DFT results

1. Ca/V co-doped zinc-blende AlN (8.33% Ca and 4.17% V, as fractions of cation sites), stress-free, one quasi-random Al42Ca4V2N48 cell: HSE06 on r²SCAN+rVV10 geometries (remark: this method missed its lab check) calculated band gap (counting any defect levels) 1.6 eV